formula, symmetry, case, functional, remark, result
TaNb2O6 (001) surface, #136, slab thickness = 13.1 Å, HSE, -, density of states within about 0.2 eV of the Fermi energy 0.268 states/eV per atom
YPt5Al2, #139, -, r²SCAN, -, enthalpy of formation -1.1 eV atom⁻¹
Cd5ZnS2Se4, P31m, "neutral Se vacancy (site 1 of 2), 36-atom cell, from the pure elements", rMS-RPBEl, doubtful: it includes the strain energy of another functional's geometry, defect formation energy 2.5 eV
RbLi2YCl6, #148, "neutral Va_Cl, supercell of 40 atoms", r²SCAN, -, average outward breathing displacement of the defect's nearest neighbours 0.038 Å; max. displacement of host atoms 0.179 Å
ZrSnSSe3, #6, "ultrathin sheet, 1-layer", HSE06+D3, "doubtful: differences from other cells or methods may come from unequal k-meshes, smearings or other settings", cleavage energy 0.2 J m⁻²
LaNi4Ge2, I4/mcm, "(101) surface, 7.8 Å film", GGA-PBEsol, -, work function φ 3.8 eV
KLi2NiO2, I4/mmm, -, GGA-PBEsol, -, magnetic moment per atom 0.2 μ_B/atom
LaLuO3, R-3, "neutral Kr interstitial, 30-atom cell", r²SCAN, -, max. displacement of host atoms 1.443 Å
CaRhN (110) surface, #123, slab thickness = 10.1 Å, r²SCAN, -, work function φ 3.5 eV
Pd5Zn2Si (100) surface, #55, slab thickness = 10.7 Å, r²SCAN, -, surface energy γ 1.4 J m⁻²
Rh2NiAl4, #166, -, HSE03, -, density of states within about 0.4 eV of the Fermi energy 0.265 states/eV per atom
ZrHf2S, #63, -, GGA-PBEsol, -, enthalpy of formation -0.9 eV atom⁻¹
ordered Ta0.5Nb0.5W (110) surface, #225, slab thickness = 4.5 Å, HISS, -, density of states within about 0.2 eV of the Fermi energy 0.924 states/eV per atom
FeIr3Rh12, #123, -, GGA-PBEsol, -, density of states within about 0.4 eV of the Fermi energy 1.219 states/eV per atom; electron spin polarization in an energy window around E_F 3.73 %; polycrystalline shear modulus in the Voigt-Reuss-Hill approximation 176.5 GPa; Hill-averaged Young's modulus 442.8 GPa; elastic stiffness c11 478.6 GPa; elastic stiffness c12 218.4 GPa
MgZr3Ti2 (110) surface, #123, slab thickness = 6.4 Å, DFT-LDA, -, work function φ 3.2 eV
ScPd5Zn4, P4/mmm, "(110) surface, 6.7 Å film", PET-OMAD-S (machine-learned potential), -, surface energy γ 1.2 J m⁻²
BaAgAlGe2, I-4m2, -, PET-OMAD-S (machine-learned potential), -, V/N 22 Å³/atom
MoInO4, P21/c, "N substituting for O (site 1 of 4), 1 in 32", HSE, -, calculated largest eigenvalue gap in the neighborhood of the Fermi level 1.605 eV; calculated occupied-unoccupied gap 1.605 eV; total spin moment m_s of the cell 7 μB; max. atomic spin moment m_s 0.586 μB
NbMo (110) surface, #227, slab thickness = 9.0 Å, r²SCAN, doubtful, density of states within about 0.2 eV of the Fermi energy 0.874 states/eV per atom
WVO4 (100) surface, #113, slab thickness = 9.4 Å, rMS-RPBEl, -, work function φ 4.9 eV
Ti6CoCu5, C2/m, "(001) surface, 18.9 Å film", r²SCAN, -, magnetic moment per atom 0.5 μ_B/atom
rhombohedral chromium(III) chloride, -, "ultrathin sheet, 2-layer slab", vdW-DF-cx, -, VBM depth below vacuum 6.6 eV
V2Se3 (110) surface, #2, slab thickness = 8.0 Å, GGA-PBEsol, not the ground state, density of states within about 0.2 eV of the Fermi energy 0.604 states/eV per atom; electron spin polarization in an energy window around E_F 28.84 %; max. atomic spin moment m_s 1.746 μB
Fe4CoAl2, #166, "Hg_Al, 1 out of 8", r²SCAN, -, density of states within about 0.4 eV of the Fermi energy 0.627 states/eV per atom; electron spin polarization in an energy window around E_F -38.89 %; total spin moment m_s of the cell 41.68 μB; max. atomic spin moment m_s 2.647 μB
TiPd7, #139, -, MEAM (force field), without LO-TO splitting, ω_max(Γ) 253 1/cm
dimanganese arsenide (Mn2As), #216, "(110) slab, slab thickness = 7.7 Å", GGA-PBEsol, doubtful, density of states within about 0.2 eV of the Fermi energy 0.703 states/eV per atom; electron spin polarization in an energy window around E_F 42.49 %; max. atomic spin moment m_s 2.837 μB
lithium hexafluorostannate (Li2SnF6), #12, -, HSE, -, calculated band gap 7.7 eV
Sr2Cu2ZnO2S2 (100) surface, #139, slab thickness = 7.9 Å, SevenNet-0 (machine-learned potential), -, surface energy γ 0.6 J m⁻²
Co3IrSb4P4, #1, -, PET-OMat-S+D3(BJ) (machine-learned potential), -, enthalpy of formation -0.5 eV atom⁻¹
ordered Mg0.5Zn0.5O (100) surface, #33, slab thickness = 14.1 Å, PBEsol+D3, -, CBM depth below vacuum 3.5 eV
VMoIr10, #44, -, SCAN+rVV10, -, calculated band gap 0.0 eV
BaPtGe, P213, -, SCAN, -, density of states within about 0.4 eV of the Fermi energy 0.274 states/eV per atom